| formula | symmetry | method | remark | formation energy from the elements [eV atom⁻¹] |
|---|---|---|---|---|
| Al5Co4Ti | P4/mmm, no. 123 | LAK | doubtful: it includes the strain energy of another functional's geometry | -0.42 |
| NiCo7Ge4 | C2/m, no. 12 | SevenNet-l3i5 (machine-learned potential) | - | -0.18 |
| Cd2Pb4Se5Te | P-3m1, no. 164 | rVV10 | - | -0.52 |
| Ir2MnGa | P4/mmm, no. 123 | r²SCAN | - | -0.50 |
| Cr6N | P-31m, no. 162 | PBEsol | - | -0.06 |
| Mn2PtCo | I-4m2, no. 119 | PBEsol | doubtful: it relaxed to a cell whose proportions differ from the given one's by over 8% | -0.16 |
| Mo3NbS7Se | Cm, no. 8 | r2SCAN+D3(BJ) | - | -1.08 |
| Ag2Pd5Sb | I4/mmm, no. 139 | PET-OMat-S (machine-learned potential) | - | -0.25 |